Computed values

formula  space group  system  functional  density of states within about 0.2 eV of the Fermi level [states/eV per atom]  mean Fermi velocity [10⁵ m/s]
AgNS2  No. 44  pressure: 2 GPa  r2SCAN+D3(BJ)  0.395  4.948